compound; space group; case; theory; CBM depth below vacuum [eV]
MgZn3S4; Pmn21; (100) surface, 9.6 Å film; PBE+D3(BJ); 2.87